Calculations on the gas-phase reaction Rh(dmap)3 + H2 → RhH(dmap)2 + Hdmap (dmap: 1-dimethylamino-2-propoxo) with PBE0-D3(BJ) (remark: not checked against measurements; oxidative addition wasn't searched) yield a single-step enthalpy barrier at 298 K from separated reactants of 59.1 kJ/mol and a single-step activation entropy from isolated reactants at T = 298 K, p = 1 bar of -95 J/(mol K).
Calculations on the gas-phase reaction C6H5NH2 + cyclo[CH2SiH2CH2SiH2] → C6H5NHSiH2CH2SiH2CH3 (second reactant: a molecular model of a carbosilane ring of two Si; surface modeled: a low-k organosilicate) with PBE0-D3(BJ)//ωB97X-D3(BJ) (remark: not checked against measurements) yield an activation enthalpy at 298 K relative to the separated reactants on the singlet surface of 131.2 kJ/mol.
Calculations on the gas-phase oxidative addition Ru(Me-amd)2(CO) + H2O → RuH(Me-amd)2(OH)(CO) (Me-amd: N,N'-dimethylacetamidinate) with ωB97M-V//ωB97X-D3(BJ) (remark: this method missed its lab check on activation energies; part of the path wasn't followed, so the barrier may be higher) yield an activation enthalpy at 298 K relative to the separated reactants on the singlet surface of 81.6 kJ/mol.
Calculations on the gas-phase reaction In(dmap) + H2O → In(OH) + Hdmap (dmap: 1-dimethylamino-2-propoxo) with r²SCAN-D4//PBE0-D3(BJ) (remark: not checked against measurements; the saddle lies below the separated products; the reactants first form a complex; the barrier from the reactants' complex may be much higher) yield a single-step enthalpy barrier at 298 K from separated reactants of -49.8 kJ/mol.
Calculations on the gas-phase abstraction Ru(C6H6)(chd) + H → Ru(cyclo[CH2CHCHCHCHCH])(C6H6) + H2 (chd: 1,3-cyclohexadiene) with r²SCAN-D4//ωB97X-D3(BJ) (remark: the same calculation in ωB97M-V missed its lab check on activation energies) yield an activation enthalpy at 298 K relative to the separated reactants on the doublet surface of -16.5 kJ/mol.
With PBE0-D3(BJ)//ωB97X-D3(BJ), we obtain for the gas-phase silylation reaction IrCl₃ + Si₂H₆ → Ir(SiH₃)Cl₂ + SiH₃Cl (remark: not checked against measurements; strong spin-orbit coupling is left out) an activation enthalpy at 298 K relative to the separated reactants on the triplet surface of -60.9 kJ/mol.
Calculations on the gas-phase reaction GeH3(NCO) → GeH2 + HNCO with CCSD(T)//PBE0-D3(BJ) (remark: not checked against measurements) yield an enthalpy of activation, ΔH‡, at T = 298 K for one step of 250.9 kJ/mol.
Calculations on the gas-phase reaction WCl5 + cyclo[CH2SiH2CH2SiH2] → W(CH2SiH2CH2SiH2Cl)Cl4 (second reactant: a molecular model of a carbosilane ring of two Si; surface modeled: a low-k organosilicate) with ωB97M-V//ωB97X-D3(BJ) (ωB97X-V for some structures) (remark: not checked against measurements; strong spin-orbit coupling is left out) yield an activation enthalpy at 298 K relative to the separated reactants on the doublet surface of 66.2 kJ/mol.
Calculations on the gas-phase reaction As(NMe2)3 + HF → AsF(NMe2)2 + HNMe2 with ωB97M(2)//PBE0-D3(BJ) (remark: not checked against measurements; the reactants first form a complex; the barrier from the reactants' complex may be much higher) yield a single-step enthalpy barrier at 298 K from separated reactants of 2.6 kJ/mol.
Calculations on the gas-phase reaction Hf(CH3)2Cp2 + Si(OH)(CH3)(OSiH3)2 → Hf(OSi(CH3)(OSiH3)2)(CH3)Cp2 + CH4 (second reactant: a molecular model of a silanol beside a methyl; surface modeled: a low-k organosilicate) with ωB97M-V//ωB97X-D3(BJ) (remark: not checked against measurements) yield an activation enthalpy at 298 K relative to the separated reactants on the singlet surface of 0.8 kJ/mol.
Calculations on the gas-phase protolysis RhCl(CO)2 + CH3CH(CH3)OH → Rh(CH3CH(CH3)O)(CO)2 + HCl with r²SCAN-D4//ωB97X-D3(BJ) (remark: the same calculation in ωB97M-V missed its lab check on activation energies; the saddle lies below the separated products) yield an activation enthalpy at 298 K relative to the separated reactants on the singlet surface of 12.1 kJ/mol.
With CCSD(T)//PBE0-D3(BJ), we obtain for the gas-phase reaction WO2Cl2 + HF → WO2FCl + HCl (remark: not checked against measurements; the barrier from the reactants' complex may be much higher) a single-step enthalpy barrier at 298 K from separated reactants of 45.4 kJ/mol.